Compound	Symmetry	Functional	Result
MgBe2P2	P-3m1	SCAN	formation energy from the elements -0.59 eV atom⁻¹
orthorhombic RuNb$_2$O$_7$	Pnna, #52	r2SCAN+rVV10	magnetic moment 0.00 μB/atom